{"compound": "orthorhombic Sn2S3Se", "space_group": "Ima2, No. 46", "system": "As(Se), 1-in-4 replacement", "method": "HSE06", "remark": "doubtful: the step to a band edge, which was taken from another method's bands, may not hold here", "computed energy separation between the highest filled and lowest empty states [eV]": 0.000}
{"compound": "tetragonal W3MoO12", "space_group": "P4mm, No. 99", "method": "WC", "computed energy separation between the highest filled and lowest empty states [eV]": 0.176}
{"compound": "trigonal Cd2HgSeTe2", "space_group": "P3m1, No. 156", "method": "RPBE", "computed energy separation between the highest filled and lowest empty states [eV]": 0.000}
{"compound": "tetragonal NiAs2O4", "space_group": "P42/mbc, No. 135", "system": "V(O)^{0} (next to 2 As and 1 Ni), 28-site supercell", "method": "PBEsol", "remark": "doubtful: the moment doesn't fit the electron count, so bands are partly filled on this k-mesh", "computed energy separation between the highest filled and lowest empty states [eV]": 0.000}
{"compound": "InSb", "system": "Li(i)^{0}, 32-site supercell", "method": "r²SCAN", "computed energy separation between the highest filled and lowest empty states [eV]": 0.000}
{"compound": "monoclinic InGa5P2As4", "space_group": "Pm, No. 6", "system": "V(As)^{0} (site 1 of 4), 24-site supercell", "method": "LDA", "computed energy separation between the highest filled and lowest empty states [eV]": 0.000}
{"compound": "triclinic In4Ga3As7", "space_group": "P1, No. 1", "system": "In(Ga)^{0} (site 2 of 2), 28-site supercell", "method": "PBE", "computed energy separation between the highest filled and lowest empty states [eV]": 0.075}
{"compound": "orthorhombic In2AlAs2Sb", "space_group": "Imm2, No. 44", "method": "LDA", "computed energy separation between the highest filled and lowest empty states [eV]": 0.000}
{"compound": "Sn2Si4C3Ge3", "space_group": "P3m1", "system": "Bi substituting for Sn (4-fold site), 1 in 6", "method": "PBEsol", "computed energy separation between the highest filled and lowest empty states [eV]": 0.000}
{"compound": "rhombohedral LaFeO3", "space_group": "R-3c, No. 167", "system": "V(La)^{0}, 30-site supercell", "method": "LDA", "computed energy separation between the highest filled and lowest empty states [eV]": 0.000}
{"compound": "K2NiF4-type Sr2MnO4", "system": "Mn(Sr)^{0}, 28-site supercell", "method": "HSE03", "computed energy separation between the highest filled and lowest empty states [eV]": 1.093, "total spin magnetic moment of the cell [μ_B]": 5, "highest spin moment of any atom [μ_B]": 4.543}
{"compound": "rhombohedral BiSb3Se6", "space_group": "R3m, No. 160", "system": "Br(Se) (site 2 of 6), 16.7% Br doping", "method": "vdW-DF-C09", "computed energy separation between the highest filled and lowest empty states [eV]": 0.000}
{"compound": "rhombohedral MgIn2Se4", "space_group": "R-3m, No. 166", "method": "LDA", "computed energy separation between the highest filled and lowest empty states [eV]": 0.091}
{"compound": "C", "system": "P(C) in a sheet, 1-in-54 replacement", "method": "PBE", "computed energy separation between the highest filled and lowest empty states [eV]": 0.000}
{"compound": "trigonal Cd6S3SeTe2", "space_group": "P3m1, No. 156", "system": "Zn(Cd) (site 6 of 6), 1-in-18 replacement", "method": "PBEsol", "computed energy separation between the highest filled and lowest empty states [eV]": 0.000}
{"compound": "trigonal Al4SeS3", "space_group": "P3m1, No. 156", "system": "As(Se), 1-in-4 replacement", "method": "r²SCAN+D3(BJ)", "computed energy separation between the highest filled and lowest empty states [eV]": 0.000}
{"compound": "orthorhombic Y2Sc3N5", "space_group": "Immm, No. 71", "system": "C(N) (next to 4 Sc and 2 Y), 10% C doping", "method": "r²SCAN", "computed energy separation between the highest filled and lowest empty states [eV]": 0.000}
{"compound": "tsumoite (BiTe)", "method": "HSE06@PBE", "computed energy separation between the highest filled and lowest empty states [eV]": 0.150}
{"compound": "monoclinic Au2P3", "space_group": "C2/m, No. 12", "system": "Te(P) (4-fold site), 16.7% Te doping", "method": "TPSS", "computed energy separation between the highest filled and lowest empty states [eV]": 0.000}
{"compound": "trigonal In2GaAs2Sb", "space_group": "P3m1, No. 156", "system": "V(In)^{0} (site 4 of 4), 36-site supercell", "method": "HSE06", "remark": "doubtful: the step to a band edge, which was taken from another method's bands, may not hold here", "computed energy separation between the highest filled and lowest empty states [eV]": 0.000}
{"compound": "Cs2PdI6", "space_group": "Fm-3m", "system": "neutral Pd vacancy, 36-atom cell", "method": "PBE", "computed energy separation between the highest filled and lowest empty states [eV]": 0.000}
{"compound": "trigonal Sn2PtSSe5", "space_group": "P3m1, No. 156", "system": "As(S), 1-in-4 replacement", "method": "optB88-vdW", "computed energy separation between the highest filled and lowest empty states [eV]": 0.000}
{"compound": "WMoS2Se2", "space_group": "Pm", "system": "Sb substituting for Mo (site 2 of 2), 1 in 4", "method": "r²SCAN+D3(BJ)", "computed energy separation between the highest filled and lowest empty states [eV]": 0.000}
{"compound": "monoclinic Cs2MnTe2", "space_group": "C2/c, No. 15", "system": "Fe(Mn), 1-in-6 replacement", "method": "PBE", "computed energy separation between the highest filled and lowest empty states [eV]": 0.232}